{"compound": "hydrogen interstitial in melt-quenched amorphous InGaZnO4 (270 K/ps)", "system": "168-atom sample no. 2", "method": "r²SCAN", "remark": "a learned potential made the glass; not checked against measurements; the RPA puts such levels lower in energy; the trap may ionise in a larger cell", "defect level +1/-1 below E_C (positive = below the CBM), with each charge state at its minimum-energy site [eV]": -0.71}